Computed values

Formula & System & Method & Remark & Infrared intensity gained (per cell, as that of one line of the same height) [km/mol] \\
\hline
amorphous HfO$_{2}$ surface model (OH coverage = 6.7 nm⁻²) & gain peak (mostly the O-H stretch of weakly hydrogen-bonded OH bonded to two Hf; the higher in wavenumber of 2 such) in the infrared difference spectrum (after less before, reacting groups only, field normal to the surface, 20 cm-1 line width) of the step O-H* + HfCl4 → O-HfCl3* + HCl, cell area 1.2 nm² & r2SCAN+rVV10 & not checked against measurements; one small patch, and a learned potential made the glass; the product may have lower forms & 57 \\
(101) surface of α-cristobalite SiO$_{2}$ with 4.9 Q³ silanols/nm² & gain peak (mostly the O-H stretch of weakly hydrogen-bonded OH bonded to Si) in the infrared difference spectrum (after less before, reacting groups only, field normal to the surface, 20 cm-1 line width) of the step O-HfBr3* + H2O → O-HfBr2(OH)* + HBr (earlier: HfBr4 binds at O-H and loses Br as HBr), cell area 1.6 nm² & r2SCAN+rVV10 & not checked against measurements; the product may have lower forms & 81 \\
bare Mo(110) & gain peak (mostly the scissor of CH2 bonded to two Mo and O) in the infrared difference spectrum (after less before, reacting groups only, field normal to the surface, 20 cm-1 line width) of the step OMe* → H2C=O* + H* (earlier: OMe is adsorbed alone), 1.1 nm² cell & r2SCAN+rVV10 & not checked against measurements; the product may have lower forms & 2.7 \\
otherwise H-covered Si(111) & gain peak (mostly the Si-H stretch of SiH bonded to three Si) in the infrared difference spectrum (after less before, reacting groups only, field normal to the surface, 20 cm-1 line width) of the step SiH2Cl2(g) → SiH2Cl* + Cl* (at two neighbouring top atoms (bare Si and bare Si)), 1.2 nm² cell & r2SCAN+rVV10 & not checked against measurements; the product may have lower forms & 5.9 \\